Calculated properties

r²SCAN run on amorphous InGaZnO4 quenched at 270 K/ps, In atom (with a share of the trapped electrons; neighbours O at 2.15, 2.19, 2.33 and 2.42 Å; nearest metal Zn at 2.72 Å; 2.77 Å from the defect) at an O vacancy holding one H (charge -1; as H on metal; the missing O was bonded to 2 In and 2 Ga; nearest metals Ga at 2.1 Å, In at 2.4 Å, Ga at 2.4 Å, In at 2.8 Å and In at 3.2 Å) (remark: such values missed their lab check, which had only other elements; a learned potential made the glass; it may ionize in a larger cell; metals trap two of the electrons, and in HSE06 such forms are almost never as stable as charge +1; includes a lasting rearrangement of the glass) finished: quadrupole coupling C_Q of ¹¹⁵In = -223 MHz, field-gradient asymmetry η = 0.87